DFT results

Formula, Space group, Method, Remark, Enthalpy of mixing ΔH_mix from the P2/m end members AlSc₂InN₄ and AlSc₂GaN₄ [meV/atom]
triclinic Ga₂InSc₆Al₃N₁₂, P1̄, HSE06, doubtful: it includes the strain energy of another functional's geometry, 6.830